Q: What does r2SCAN give for MgAg6Zn in P-6m2, no. 187?
A: The incompressibility is 96 GPa.